{"compound": "wurtzite ZnO", "space_group": "P63mc", "system": "Cu on Zn's site next to Na on Zn's site, charge 0, spin 1, about Cs symmetry, nucleus: Zn with 4 O at 1.96 to 1.97 Å, 3.25 Å from the atom with the most spin, mean of 2 alike", "method": "PBEsol on HSE06 geometries", "quadrupole coupling eQVzz/h of ⁶⁷Zn [MHz]": 5.81, "net spin on the atom (in its Voronoi cell) [electrons]": 0.012}